Formula  Space group  Case  Functional  Calculated E_g^dir [eV]
KAlF4  #119  (100) surface, film thickness 18.3 Å  PBEsol  6.269
Si3CGe2  #44  (100) surface, film thickness 3.6 Å  PBE  1.337